## hexagonal GeHfOs in P$\bar{6}$2m, r2SCAN-optimized geometry
r2SCAN + Boltzmann transport with a constant relaxation time results
remark: this method missed its lab check on Hall coefficients for a constant mean free path; a component's sign depends on the scattering that is assumed; so anisotropic that a polycrystal's value can lie far from the mean
ordinary low-field Hall coefficient R$_H$ for B ∥ a at 295 K (negative for electrons): 0.888 ×10⁻¹⁰ m³/C
low-field ordinary R$_H$ (295 K, H ∥ c): -18.7 ×10⁻¹⁰ m³/C
ordinary R$_H$ at 295 K (low-field limit, directional average, negative if electron-like): -5.63 ×10⁻¹⁰ m³/C

## C15 Bi$_2$Rb, r2SCAN-optimized geometry
LAK + Boltzmann transport with a constant relaxation time results
remark: the same calculation in r2SCAN missed its lab check on Hall coefficients for a constant mean free path; without dispersion, so weakly bound layers or chains may lie too far apart
ordinary Hall effect (OHE) coefficient at 295 K (weak field, negative for electrons): -0.774 ×10⁻¹⁰ m³/C

## Zr6CuBi2 in P-62m, r2SCAN structure
PBEsol + Boltzmann transport with a constant mean free path results
remark: the same calculation in r2SCAN missed its lab check; so anisotropic that a polycrystal's value can lie far from the mean
ordinary low-field Hall coefficient R$_H$ for B ∥ a at 295 K (negative for electrons): 0.638 ×10⁻¹⁰ m³/C
low-field ordinary R$_H$ (295 K, H ∥ c): 23.7 ×10⁻¹⁰ m³/C
ordinary R$_H$ at 295 K (low-field limit, directional average, negative if electron-like): 8.34 ×10⁻¹⁰ m³/C

## cubic Ga$_2$LiRu in Fm$\bar{3}$m, r2SCAN-optimized geometry
PBEsol + Boltzmann transport with a constant mean free path results
remark: the same calculation in r2SCAN missed its lab check; the mean Hall coefficient's sign depends on the scattering that is assumed
ordinary Hall effect (OHE) coefficient at 295 K (weak field, negative for electrons): -0.579 ×10⁻¹⁰ m³/C

## SrCd2Ga2 in I4/mmm, r2SCAN structure
LAK + Boltzmann transport with a constant relaxation time results
remark: the same calculation in r2SCAN missed its lab check on Hall coefficients for a constant mean free path
ordinary low-field Hall coefficient R$_H$ for B ∥ a at 295 K (negative for electrons): 0.682 ×10⁻¹⁰ m³/C
low-field ordinary R$_H$ (295 K, H ∥ c): -0.355 ×10⁻¹⁰ m³/C
ordinary R$_H$ at 295 K (low-field limit, directional average, negative if electron-like): 0.336 ×10⁻¹⁰ m³/C

## alpha-Al$_2$BaGe$_2$, r²SCAN geometry, b < a < c setting
LAK + Boltzmann transport with a constant relaxation time results
remark: the same calculation in r2SCAN missed its lab check on Hall coefficients for a constant mean free path; its Fermi surface is small, so slight doping could change this greatly; the mean Hall coefficient's sign depends on the scattering that is assumed; so anisotropic that a polycrystal's value can lie far from the mean
ordinary low-field Hall coefficient R$_H$ for B ∥ a at 295 K (negative for electrons): 19.9 ×10⁻¹⁰ m³/C
ordinary low-field Hall coefficient R$_H$ for B ∥ b at 295 K (negative for electrons): -91.1 ×10⁻¹⁰ m³/C
low-field ordinary R$_H$ (295 K, H ∥ c): -469 ×10⁻¹⁰ m³/C
ordinary R$_H$ at 295 K (low-field limit, directional average, negative if electron-like): -180 ×10⁻¹⁰ m³/C

## hexagonal Al$_3$Ba$_3$Ga$_2$ in P6$_3$/mmc, r2SCAN-optimized geometry
r2SCAN + Boltzmann transport with a constant relaxation time results
remark: this method missed its lab check on Hall coefficients for a constant mean free path; a component's sign depends on the scattering that is assumed
ordinary low-field Hall coefficient R$_H$ for B ∥ a at 295 K (negative for electrons): 5.87 ×10⁻¹⁰ m³/C
low-field ordinary R$_H$ (295 K, H ∥ c): -6.69 ×10⁻¹⁰ m³/C
ordinary R$_H$ at 295 K (low-field limit, directional average, negative if electron-like): 1.69 ×10⁻¹⁰ m³/C

## Hf2Co in Fd-3m, r2SCAN structure
r2SCAN + Boltzmann transport with a constant mean free path results
remark: this method missed its lab check; the bands' parts of the mean Hall coefficient nearly cancel, so unequal scattering could change even its sign
ordinary Hall effect (OHE) coefficient at 295 K (weak field, negative for electrons): -1.76 ×10⁻¹⁰ m³/C

## Ba3Rh4Ge16 in I4/mmm, r2SCAN structure
LAK + Boltzmann transport with a constant mean free path results
remark: the same calculation in r2SCAN missed its lab check
ordinary low-field Hall coefficient R$_H$ for B ∥ a at 295 K (negative for electrons): 1.24 ×10⁻¹⁰ m³/C
low-field ordinary R$_H$ (295 K, H ∥ c): 0.273 ×10⁻¹⁰ m³/C
ordinary R$_H$ at 295 K (low-field limit, directional average, negative if electron-like): 0.916 ×10⁻¹⁰ m³/C

## Heusler InPd$_2$Sc in Fm$\bar{3}$m, r2SCAN-optimized geometry
PBEsol + Boltzmann transport with a constant relaxation time results
remark: the same calculation in r2SCAN missed its lab check on Hall coefficients for a constant mean free path; the lattice has imaginary phonons at 295 K in one or more functionals
ordinary Hall effect (OHE) coefficient at 295 K (weak field, negative for electrons): 0.300 ×10⁻¹⁰ m³/C

## C15 Al$_2$Lu, r2SCAN-optimized geometry
r2SCAN + spin-orbit coupling + Boltzmann transport with a constant relaxation time results
remark: the same calculation in r2SCAN missed its lab check on Hall coefficients for a constant mean free path
ordinary Hall effect (OHE) coefficient at 295 K (weak field, negative for electrons): 4.17 ×10⁻¹⁰ m³/C

## orthorhombic In$_4$PdSr in Cmcm, r2SCAN cell and atomic positions, with b > c > a
r2SCAN + Boltzmann transport with a constant relaxation time results
remark: this method missed its lab check on Hall coefficients for a constant mean free path; a component's sign depends on the scattering that is assumed
ordinary low-field Hall coefficient R$_H$ for B ∥ a at 295 K (negative for electrons): -0.079 ×10⁻¹⁰ m³/C
ordinary low-field Hall coefficient R$_H$ for B ∥ b at 295 K (negative for electrons): 0.200 ×10⁻¹⁰ m³/C
low-field ordinary R$_H$ (295 K, H ∥ c): 2.15 ×10⁻¹⁰ m³/C
ordinary R$_H$ at 295 K (low-field limit, directional average, negative if electron-like): 0.757 ×10⁻¹⁰ m³/C